{"compound": "monoclinic MgV3Si2O8", "space_group": "C2/c, monoclinic", "method": "r2SCAN+U", "net spin moment [μB per atom]": 0.0}